Q: What does DFT (r2SCAN) give for RbRuHF6 (P1)?
A: The electron density of states mass is 34 m_e, the effective density of conduction states at 300 K is 4.9e+21 per cm³, the distance to the next conduction band of its spin is 0.34 eV, the hole mass is 46 m_e, the hole density of states mass is 22 m_e and the effective density of valence states at 300 K is 2.6e+21 per cm³.

Q: What does r2SCAN+U give for ZnNiCr4O8 (Cm)?
A: The electron density of states mass is 13 m_e, the effective density of conduction states at 300 K is 1.1e+21 per cm³, the distance to the next conduction band of its spin is 0.02 eV, the hole mass is 8.7 m_e, the hole density of states mass is 6.4 m_e and the effective density of valence states at 300 K is 4e+20 per cm³.